DFT results

r²SCAN+rVV10 run on rearranged configuration of a-SiO₂ with surface OH after HF adsorption at 0.7 molecules/nm², 1.45 nm² cell (remark: a rebuilt layer, which a real surface needn't reach; one patch of a glass that a learned potential made) finished: mean Bader charge (added H bonded to 1 O) = 0.64 e, mean H-O bond length (added H bonded to 1 O) = 0.972 Å
r²SCAN+rVV10 run on initially bare Rh(100), after adsorbing 13.9 O per nm², 1.15 nm² cell (remark: a rebuilt layer, which a real surface needn't reach; its electronic state is in doubt) finished: mean Bader charge (added O bonded to 3 Rh) = -0.72 e, mean O-Rh bond length (added O bonded to 3 Rh) = 1.974 Å
r²SCAN+rVV10 run on amorphous HfO2 with 6.7 OH per nm², after adsorbing 6.7 HCl per nm², 1.20 nm² cell (remark: a rebuilt layer, which a real surface needn't reach; one patch of a glass that a learned potential made) finished: mean Bader charge (added H bonded to 1 O) = 0.63 e, mean H-O bond length (added H bonded to 1 O) = 0.985 Å
r²SCAN+rVV10 run on Cl-covered Cu(111) at a coverage of 18.2 Cl atoms/nm², starting from the clean surface, 0.66 nm² cell (remark: a rebuilt layer, which a real surface needn't reach; r2SCAN+rVV10's magnetism here may be an artefact) finished: mean Bader charge (added Cl bonded to 3 Cu) = -0.56 e, mean Cl-Cu bond length (added Cl bonded to 3 Cu) = 2.363 Å